First-principles data

We ran PBE+D3(BJ) on CdI2-type TiTe2 (+2% biaxial strain in the (0001) plane) and found that its out-of-plane strain normal to (0001) is -1.281 %.
When HfSnS4 (space group P-3m1) (-1.2% biaxial strain in the (0001) plane) is calculated with PBE+D3(BJ), the out-of-plane strain normal to (0001) is 0.639 %.
When Ga3N2P (space group P3m1) (-1% biaxial strain in the (0001) plane) is calculated with GGA-PBEsol, the out-of-plane strain normal to (0001) is 0.526 %.
When WMoAl10 (space group P312) (+1% biaxial strain in the (0001) plane) is calculated with GGA-PBEsol, the out-of-plane strain normal to (0001) is -0.428 %.
When 24R-SiC (-1.2% biaxial strain in the (0001) plane) is calculated with GGA-PBE, the out-of-plane strain normal to (0001) is 0.236 %.
When Nb2C (space group P-3m1) (+0.8% biaxial strain in the (0001) plane) is calculated with GGA-PBEsol, the out-of-plane strain normal to (0001) is -0.505 %.
When calcite LuBO3 (space group R-3c) (-2% biaxial strain in the (0001) plane) is calculated with r²SCAN, the out-of-plane strain normal to (0001) is 2.566 %.
When 2H-WS2 (space group P63/mmc) (+1.5% biaxial strain in the (0001) plane) is calculated with rVV10, the out-of-plane strain normal to (0001) is -0.658 %.
When AgZn3 (space group P-6m2) (+1.2% biaxial strain in the (0001) plane) is calculated with GGA-PBE (remark: doubtful), the out-of-plane strain normal to (0001) is -1.012 %.
When ScBi2FeO6 (space group R3) (+3% biaxial strain in the (0001) plane) is calculated with GGA-PBEsol, the out-of-plane strain normal to (0001) is -2.228 %.
We ran GGA-PBE on Ta4NbC5 (space group R-3m) (-1% biaxial strain in the (0001) plane) and found that its out-of-plane strain normal to (0001) is 0.745 %.
When Mo2SeTe3 (space group P-6m2) (-0.5% biaxial strain in the (0001) plane) is calculated with rev-vdW-DF2, the out-of-plane strain normal to (0001) is 0.238 %.